Crystal  Case  Method  Remark  Result
amorphous multicomponent oxide with In, Ga and Zn cations in a mole ratio of 2:1:3  Ga atom (bonded to 5 O; 2.51 Å from the defect) at interstitial H (charge -1; as a hydroxyl; nearest metals Zn at 2.4 Å, Zn at 2.5 Å, Ga at 2.5 Å, In at 2.8 Å and Ga at 3.0 Å)  r²SCAN  such values missed their lab check; a learned potential made the glass; metals trap two of the electrons, and in HSE06 such forms are almost never as stable as charge +1; includes a lasting rearrangement of the glass  ⁷¹Ga QCC (C_Q) 13.3 MHz; ηQ 0.14
a-Ga2O3  Ga atom (with a share of the trapped electrons; neighbours O at 1.89, 1.90 and 1.90 Å; nearest metal Ga at 2.45 Å; 1.54 Å from the defect) at an O vacancy holding one H (charge -1; as H on metal; the missing O was bonded to 3 Ga; nearest metals Ga at 1.5 Å, Ga at 1.7 Å, Ga at 2.0 Å, Ga at 3.1 Å and Ga at 3.3 Å)  HSE06 on r2SCAN geometries  such values missed their lab check; a learned potential made the glass; metals trap two of the electrons  ⁷¹Ga QCC (C_Q) -25.7 MHz; ηQ 0.34
indium gallium oxide (amorphous, 2 In per 1 Ga)  Ga atom (with a share of the trapped electrons; neighbours O at 1.90, 1.90 and 1.91 Å; nearest metal In at 2.76 Å; 1.7 Å from the defect) at an O vacancy holding one H (charge -1; as H on metal; the missing O was bonded to 1 In and 2 Ga; nearest metals Ga at 1.7 Å, Ga at 1.9 Å, In at 1.9 Å, In at 3.2 Å and In at 3.3 Å)  r²SCAN  such values missed their lab check; a learned potential made the glass; it may ionize in a larger cell; metals trap two of the electrons, and in HSE06 such forms are almost never as stable as charge +1  ⁷¹Ga QCC (C_Q) 16.1 MHz; ηQ 0.75
gallium zinc oxide (amorphous, 5 Ga per 1 Zn)  Ga atom (bonded to 4 O; 3.06 Å from the defect) at interstitial H (charge +1; as a hydroxyl; nearest metals Ga at 2.4 Å, Ga at 2.5 Å, Ga at 2.9 Å, Ga at 3.1 Å and Zn at 3.3 Å)  r²SCAN  such values missed their lab check; a learned potential made the glass  ⁷¹Ga QCC (C_Q) 9.0 MHz; ηQ 0.67
indium gallium oxide (amorphous, 1 In per 1 Ga)  Ga atom (bonded to 5 O at 1.94 to 2.03 Å), defect-free, quenched sample 8  r²SCAN  such values missed their lab check; a learned potential made the glass  ⁷¹Ga QCC (C_Q) 20.3 MHz; ηQ 0.18
amorphous multicomponent oxide with In, Ga and Zn cations in a mole ratio of 2:3:1  Ga atom (bonded to 5 O at 1.86 to 2.02 Å), defect-free, quenched sample 6  r²SCAN  such values missed their lab check; a learned potential made the glass  ⁷¹Ga QCC (C_Q) -11.5 MHz; ηQ 0.29
gallium zinc oxide (amorphous, 1 Ga per 2 Zn)  Ga atom (bonded to 4 O; 2.45 Å from the defect) at interstitial H (charge +1; as a hydroxyl; nearest metals Ga at 2.5 Å, Zn at 2.5 Å, Zn at 2.8 Å, Ga at 3.0 Å and Zn at 3.3 Å)  r²SCAN  such values missed their lab check; a learned potential made the glass; includes a lasting rearrangement of the glass  ⁷¹Ga QCC (C_Q) -15.7 MHz; ηQ 0.57
amorphous In-Ga oxide (In:Ga = 1:2)  Ga atom (bonded to 4 O; 3.92 Å from the defect) at interstitial H (charge -1; as H on metal; nearest metals Ga at 1.7 Å, Ga at 1.9 Å, In at 3.3 Å, Ga at 3.4 Å and Ga at 3.4 Å)  r²SCAN  such values missed their lab check; a learned potential made the glass; usually not the lowest form at this charge  ⁷¹Ga QCC (C_Q) -8.0 MHz; ηQ 0.66
indium gallium oxide (amorphous, 1 In per 5 Ga)  Ga atom (bonded to 4 O at 1.83 to 1.91 Å) (the lower in coupling of 2 such), defect-free, quenched sample 5  r²SCAN  such values missed their lab check; a learned potential made the glass  ⁷¹Ga QCC (C_Q) -16.3 MHz; ηQ 0.46
amorphous multicomponent oxide with In, Ga and Zn cations in a mole ratio of 1:4:1  Ga atom (bonded to 4 O; 3.74 Å from the defect) at an O vacancy holding one H (charge -1; as H on metal; the missing O was bonded to 1 In and 3 Ga; nearest metals Ga at 1.8 Å, Ga at 2.0 Å, In at 2.5 Å, Ga at 2.5 Å and Ga at 3.1 Å)  r²SCAN  such values missed their lab check; a learned potential made the glass; metals trap two of the electrons, and in HSE06 such forms are almost never as stable as charge +1  ⁷¹Ga QCC (C_Q) 23.3 MHz; ηQ 0.54
gallium zinc oxide (amorphous, 2 Ga per 1 Zn)  Ga atom (bonded to 4 O; to 5 O without the defect; 3.75 Å from the defect) at an O vacancy holding two H (charge 0; as two H on metals; the missing O was bonded to 2 Ga and 1 Zn; nearest metals Ga at 1.7 Å, Zn at 1.8 Å, Ga at 2.1 Å, Ga at 3.0 Å and Ga at 3.3 Å)  LAK on r2SCAN geometries  such values missed their lab check; a learned potential made the glass  ⁷¹Ga QCC (C_Q) 18.6 MHz
amorphous InGaZnO4 (cooled at 3 K/ps)  Ga atom (bonded to 4 O; 2.78 Å from the defect) at an O vacancy with one H 2.9 Å away (charge -1; as H on metal; the missing O was bonded to 3 In; the metals nearest to the vacant site are In at 1.9 Å, In at 1.9 Å, In at 2.0 Å, Zn at 2.9 Å and Ga at 3.5 Å)  LAK on r2SCAN geometries  such values missed their lab check; a learned potential made the glass; metals trap two of the electrons, and in HSE06 such forms are almost never as stable as charge +1; includes a lasting rearrangement of the glass  ⁷¹Ga QCC (C_Q) 16.1 MHz
amorphous multicomponent oxide with In, Ga and Zn cations in a mole ratio of 1:3:2  Ga atom (bonded to 5 O; 3.84 Å from the defect) at interstitial H (charge +1; as a hydroxyl; nearest metals Zn at 2.3 Å, Ga at 2.3 Å, Zn at 2.8 Å, Ga at 2.9 Å and Ga at 3.0 Å)  LAK on r2SCAN geometries  such values missed their lab check; a learned potential made the glass; includes a lasting rearrangement of the glass  ⁷¹Ga QCC (C_Q) 13.9 MHz
gallium zinc oxide (amorphous, 1 Ga per 1 Zn)  Ga atom (bonded to 4 O at 1.81 to 1.89 Å) (the lower in coupling of 2 such), defect-free, quenched sample 5  HSE06 on r2SCAN geometries  such values missed their lab check; a learned potential made the glass  ⁷¹Ga QCC (C_Q) -15.4 MHz
amorphous multicomponent oxide with In, Ga and Zn cations in a mole ratio of 3:1:1  Ga atom (bonded to 4 O at 1.81 to 1.90 Å) (the lower in coupling of 2 such), defect-free, quenched sample 6  r²SCAN  such values missed their lab check; a learned potential made the glass  ⁷¹Ga QCC (C_Q) -21.8 MHz; ηQ 0.40
amorphous multicomponent oxide with In, Ga and Zn cations in a mole ratio of 1:3:6  Ga atom (bonded to 4 O; 3.57 Å from the defect) at an O vacancy holding one H (charge +1; as H on metal; the missing O was bonded to 1 Ga and 3 Zn; nearest metals Zn at 1.8 Å, Zn at 1.8 Å, Zn at 2.7 Å, Zn at 2.9 Å and Ga at 2.9 Å)  HSE06 on r2SCAN geometries  such values missed their lab check; a learned potential made the glass; includes a lasting rearrangement of the glass; the sign means little, as η is near 1  ⁷¹Ga QCC (C_Q) 20.9 MHz
amorphous multicomponent oxide with In, Ga and Zn cations in a mole ratio of 1:2:1  Ga atom (with a share of the trapped electrons; neighbours O at 1.93, 1.94, 1.97 and 2.06 Å; nearest metal In at 2.72 Å; 1.79 Å from the defect) at an O vacancy with one H 3.3 Å away (charge -1; as H on metal; the missing O was bonded to 2 Ga and 1 Zn; the metals nearest to the vacant site are In at 1.5 Å, Ga at 1.8 Å, Zn at 2.1 Å, In at 3.2 Å and Ga at 3.3 Å)  LAK on r2SCAN geometries  such values missed their lab check; a learned potential made the glass; metals trap two of the electrons, and in HSE06 such forms are almost never as stable as charge +1  ⁷¹Ga QCC (C_Q) 6.9 MHz; ηQ 0.51
amorphous In-Ga-Zn oxide (In:Ga:Zn = 5:1:3)  Ga atom (bonded to 4 O; 3.15 Å from the defect) at an O vacancy (charge +2; the missing O was bonded to 2 In and 2 Zn; nearest metals Zn at 1.8 Å, Zn at 2.0 Å, In at 2.4 Å, In at 2.4 Å and Ga at 3.1 Å)  LAK on r2SCAN geometries  such values missed their lab check; a learned potential made the glass; includes a lasting rearrangement of the glass  ⁷¹Ga QCC (C_Q) 21.4 MHz